DFT results

Nb1 O4 Sc1 (P-4m2), under an applied pressure of 8 GPa by GGA-PBE -> lattice constant a 3.480 Å, lattice constant c 5.141 Å, density 5.384 g/cm³, mean distance to the nearest neighbour 2.007 Å